Simulation summary

When Mn(OH)3 (space group Cc, no. 9) is calculated with r²SCAN+rVV10, the volume per atom is 7 A^3/atom.